{"compound": "LuNbSe4", "system": "sheet", "method": "PW91", "D(E) averaged from about 0.2 eV below to about 0.2 eV above E_F [states/eV per atom]": 0.158}
{"compound": "trigonal TiCoNi2Al2", "space_group": "P3m1, no. 156", "system": "(0001)-plane biaxial strain: +2%", "method": "PBE", "mean atomic volume [Å³ per atom]": 12.8}